Simulation summary

compound, system, method, remark, result
an isolated pair of neutral N and Pt atoms, "lowest electronic state found, classical scattering by the repulsive part of the potential, by centre-of-mass energy", scalar-relativistic LDA, not checked against measurements, diffusion cross-section Q⁽¹⁾ at E = 100 eV 2.66 Å²; diffusion cross-section Q⁽¹⁾ at E = 300 eV 1.69 Å²; diffusion cross-section Q⁽¹⁾ at E = 1000 eV 0.892 Å²; diffusion cross-section Q⁽¹⁾ at E = 3000 eV 0.427 Å²
an isolated pair of neutral K and As atoms, "lowest electronic state found, classical scattering by the repulsive part of the potential, by centre-of-mass energy", scalar-relativistic Hartree-Fock, not checked against measurements, diffusion cross-section Q⁽¹⁾ at E = 100 eV 4.01 Å²; diffusion cross-section Q⁽¹⁾ at E = 300 eV 2.31 Å²; diffusion cross-section Q⁽¹⁾ at E = 1000 eV 1.11 Å²; diffusion cross-section Q⁽¹⁾ at E = 3000 eV 0.544 Å²
"Zr–La pair (neutral atoms, isolated)", "lowest-energy state found, classical scattering from the repulsive branch, as a function of c.m. collision energy", scalar-relativistic Hartree-Fock, not checked against measurements, diffusion cross-section Q⁽¹⁾ at E = 100 eV 5.74 Å²; diffusion cross-section Q⁽¹⁾ at E = 300 eV 3.62 Å²; diffusion cross-section Q⁽¹⁾ at E = 1000 eV 1.95 Å²; diffusion cross-section Q⁽¹⁾ at E = 3000 eV 1.04 Å²
"He–Au pair (neutral atoms, isolated)", "lowest-energy state found, classical scattering from the repulsive branch, as a function of c.m. collision energy", scalar-relativistic MP2, not checked against measurements, diffusion cross-section Q⁽¹⁾ at E = 100 eV 1.73 Å²; diffusion cross-section Q⁽¹⁾ at E = 300 eV 0.925 Å²; diffusion cross-section Q⁽¹⁾ at E = 1000 eV 0.407 Å²; diffusion cross-section Q⁽¹⁾ at E = 3000 eV 0.163 Å²
"Li–Zr pair (neutral atoms, isolated)", "lowest-energy state found, classical scattering from the repulsive branch, as a function of c.m. collision energy", scalar-relativistic Hartree-Fock, not checked against measurements, diffusion cross-section Q⁽¹⁾ at E = 100 eV 2.09 Å²; diffusion cross-section Q⁽¹⁾ at E = 300 eV 1.04 Å²; diffusion cross-section Q⁽¹⁾ at E = 1000 eV 0.436 Å²; diffusion cross-section Q⁽¹⁾ at E = 3000 eV 0.160 Å²
"Cr–Ba pair (neutral atoms, isolated)", "lowest-energy state found, classical scattering from the repulsive branch, as a function of c.m. collision energy", scalar-relativistic LDA, not checked against measurements, diffusion cross-section Q⁽¹⁾ at E = 100 eV 4.38 Å²; diffusion cross-section Q⁽¹⁾ at E = 300 eV 2.75 Å²; diffusion cross-section Q⁽¹⁾ at E = 1000 eV 1.48 Å²; diffusion cross-section Q⁽¹⁾ at E = 3000 eV 0.780 Å²
"Sr–Hg pair (neutral atoms, isolated)", "lowest-energy state found, classical scattering from the repulsive branch, as a function of c.m. collision energy", scalar-relativistic r²SCAN, not checked against measurements, diffusion cross-section Q⁽¹⁾ at E = 100 eV 5.42 Å²; diffusion cross-section Q⁽¹⁾ at E = 300 eV 3.46 Å²; diffusion cross-section Q⁽¹⁾ at E = 1000 eV 1.99 Å²; diffusion cross-section Q⁽¹⁾ at E = 3000 eV 1.09 Å²
an isolated pair of neutral Hf and Pt atoms, "lowest electronic state found, classical scattering by the repulsive part of the potential, by centre-of-mass energy", scalar-relativistic CCSD(T), not checked against measurements, diffusion cross-section Q⁽¹⁾ at E = 100 eV 5.16 Å²; diffusion cross-section Q⁽¹⁾ at E = 300 eV 3.53 Å²
"Al–Rh pair (neutral atoms, isolated)", "lowest-energy state found, classical scattering from the repulsive branch, as a function of c.m. collision energy", scalar-relativistic ωB97M-V, not checked against measurements, diffusion cross-section Q⁽¹⁾ at E = 100 eV 3.56 Å²; diffusion cross-section Q⁽¹⁾ at E = 300 eV 2.18 Å²; diffusion cross-section Q⁽¹⁾ at E = 1000 eV 1.09 Å²; diffusion cross-section Q⁽¹⁾ at E = 3000 eV 0.521 Å²
"Ca–Cr pair (neutral atoms, isolated)", "lowest-energy state found, classical scattering from the repulsive branch, as a function of c.m. collision energy", scalar-relativistic LDA, not checked against measurements, diffusion cross-section Q⁽¹⁾ at E = 100 eV 3.08 Å²; diffusion cross-section Q⁽¹⁾ at E = 300 eV 1.82 Å²; diffusion cross-section Q⁽¹⁾ at E = 1000 eV 0.962 Å²; diffusion cross-section Q⁽¹⁾ at E = 3000 eV 0.455 Å²
"Fe–Tc pair (neutral atoms, isolated)", "lowest-energy state found, classical scattering from the repulsive branch, as a function of c.m. collision energy", scalar-relativistic PBE0, not checked against measurements, diffusion cross-section Q⁽¹⁾ at E = 100 eV 3.55 Å²; diffusion cross-section Q⁽¹⁾ at E = 300 eV 2.33 Å²; diffusion cross-section Q⁽¹⁾ at E = 1000 eV 1.35 Å²; diffusion cross-section Q⁽¹⁾ at E = 3000 eV 0.722 Å²
"Sc–Kr pair (neutral atoms, isolated)", "lowest-energy state found, classical scattering from the repulsive branch, as a function of c.m. collision energy", scalar-relativistic PBE0, not checked against measurements, diffusion cross-section Q⁽¹⁾ at E = 100 eV 4.34 Å²; diffusion cross-section Q⁽¹⁾ at E = 300 eV 2.52 Å²; diffusion cross-section Q⁽¹⁾ at E = 1000 eV 1.23 Å²; diffusion cross-section Q⁽¹⁾ at E = 3000 eV 0.596 Å²
"Ru–La pair (neutral atoms, isolated)", "lowest-energy state found, classical scattering from the repulsive branch, as a function of c.m. collision energy", scalar-relativistic MP2, "not checked against measurements; less sure, as one determinant describes the pair poorly; far from CCSD(T), as second order isn't enough", diffusion cross-section Q⁽¹⁾ at E = 100 eV 4.95 Å²; diffusion cross-section Q⁽¹⁾ at E = 300 eV 3.41 Å²; diffusion cross-section Q⁽¹⁾ at E = 1000 eV 1.98 Å²
"Ne–Re pair (neutral atoms, isolated)", "lowest-energy state found, classical scattering from the repulsive branch, as a function of c.m. collision energy", scalar-relativistic ωB97M-V, not checked against measurements, diffusion cross-section Q⁽¹⁾ at E = 100 eV 3.34 Å²; diffusion cross-section Q⁽¹⁾ at E = 300 eV 1.98 Å²; diffusion cross-section Q⁽¹⁾ at E = 1000 eV 1.04 Å²; diffusion cross-section Q⁽¹⁾ at E = 3000 eV 0.520 Å²
an isolated pair of neutral K and Br atoms, "lowest electronic state found, classical scattering by the repulsive part of the potential, by centre-of-mass energy", scalar-relativistic LDA, not checked against measurements, diffusion cross-section Q⁽¹⁾ at E = 100 eV 4.15 Å²; diffusion cross-section Q⁽¹⁾ at E = 300 eV 2.42 Å²; diffusion cross-section Q⁽¹⁾ at E = 1000 eV 1.16 Å²; diffusion cross-section Q⁽¹⁾ at E = 3000 eV 0.564 Å²
"B–W pair (neutral atoms, isolated)", "lowest-energy state found, classical scattering from the repulsive branch, as a function of c.m. collision energy", scalar-relativistic Hartree-Fock, not checked against measurements, diffusion cross-section Q⁽¹⁾ at E = 100 eV 2.54 Å²; diffusion cross-section Q⁽¹⁾ at E = 300 eV 1.48 Å²; diffusion cross-section Q⁽¹⁾ at E = 1000 eV 0.712 Å²; diffusion cross-section Q⁽¹⁾ at E = 3000 eV 0.324 Å²